Simulation summary

amorphous InGaZnO4, O atom (neighbours Ga at 1.86 Å (which has 3 O), In at 2.10 Å (6 O), In at 2.25 Å (6 O); 2.81 Å from the defect) at interstitial H (charge -1; as H on metal; nearest metals Ga at 1.6 Å, Zn at 2.9 Å, Ga at 3.2 Å, In at 3.2 Å and Ga at 3.3 Å) by LAK on r2SCAN geometries (remark: such values missed their lab check; a learned potential made the glass; usually not the lowest form at this charge) => quadrupole coupling C_Q of ¹⁷O 4.98 MHz, field-gradient asymmetry η 0.30
amorphous Ga-Zn oxide (Ga:Zn = 1:2), O atom (bonded to 4 Zn; 3.81 Å from the defect) at interstitial H (charge -1; as a hydroxyl; nearest metals Ga at 2.3 Å, Zn at 2.4 Å, Ga at 2.7 Å, Ga at 2.8 Å and Zn at 2.9 Å) by LAK on r2SCAN geometries (remark: such values missed their lab check; a learned potential made the glass; metals trap two of the electrons, and in HSE06 such forms are almost never as stable as charge +1) => quadrupole coupling C_Q of ¹⁷O -2.59 MHz